{"formula": "Cl6CuLiPb2", "sg": "R3", "xc": "DD-r2SCANH", "calculated minimum direct band gap [eV]": 4.662, "optical transition energy (median) [eV]": 8.896}